| Compound | Space group | Case | observed | Method | Computed E$_{gap}$ [eV] |
|---|---|---|---|---|---|
| cubic RhPdCuAl | F-43m | - | - | optB88-vdW | 0.00 |
| tetragonal Sr$_{2}$Cu$_{2}$MgO$_{2}$S$_{2}$ | I4/mmm | - | - | DFT-r2SCAN | 2.03 |
| trigonal Zn$_{3}$SeTe$_{2}$ | P3m1 | - | - | DFT-HSE06 | 1.58 |
| rhombohedral Hf$_{2}$NbSe$_{6}$ | R-3 | - | - | HSE06+D3(BJ) | 0.00 |
| trigonal ZrSn$_{2}$S$_{5}$Se | P3m1 | - | - | r²SCAN+D3(BJ) | 1.00 |
| tetragonal ScRhAu$_{2}$ | P4/mmm | +3% [110] uniaxial strain | - | DFT-HSE06 | 0.00 |
| wurtzite GaN | P63mc | - | band gap 3.4 eV (wurtzite, at Γ) | DD-r²SCANH | 3.60 |
| rhombohedral Hf$_{2}$Cr$_{3}$Mn | R-3m | +1.2% [11-20] uniaxial strain | - | DFT-r2SCAN | 0.00 |